Calculated properties

With DFT-r2SCAN, we obtain for Zr₂AgAuCd₄ (Amm2, #38) a volume of 20.3 Å³/atom. Calculations on MnTe₂ (P6₃mc, #186) with r2SCAN+rVV10 yield a density of states within about 0.2 eV of the Fermi level of 0.429 states/eV per atom, a spin polarisation near the Fermi level of 65.02 % and a largest spin moment on one atom of 3.653 μB. In the lab, MnTe2 (pyrite, Pa-3) shows an ordered moment of 5 μB (for Mn).